rhombohedral KSiB6P [R3m] by HSE06 => calculated least direct gap 3.81 eV
B1 scandium monoantimonide by r2SCAN => density 5.44 g/cm³, energy above competing phases -228 meV/atom, cohesive energy 4.41 eV/atom, states at Fermi level 0.144 per eV per atom; vs measured: cohesive energy 774 kJ/mol (heats of formation)
FeAl(BO3)2 [R-3] by r2SCAN+U => largest atomic moment 4.09 μB, magnetisation 0.00 T, lead of parallel spins over the best other order -2 meV per magnetic atom
orthorhombic cesium copper vanadium sulfide (Cs2CuVS4) [Fddd], compare: mixture by PBEsol => volume in PBEsol 28.20 Å³ per atom, formation energy in PBEsol -1.081 eV per atom
triclinic lithium cobalt chromium oxide (LiCo2CrO4) [P-1] by r2SCAN+U => largest atomic moment 2.60 μB, magnetisation 1.43 T, lead of parallel spins over the best other order 7.8 meV per magnetic atom
tetragonal strontium magnesium manganese oxide (SrMgMn2O4) [I-42m] by r2SCAN => spin polarisation of a current along its best direction 0.0 %, largest altermagnetic splitting 0.00 eV, mean altermagnetic splitting 0.000 eV, lead of the best altermagnetic order over the best other -9.8 meV per magnetic atom
WReB7 [P-3m1] by r2SCAN => net magnetic moment 0.0 μB/atom
Cs2FeO(AsO4) [Ama2] by r2SCAN+U => net magnetic moment 0.0 μB/atom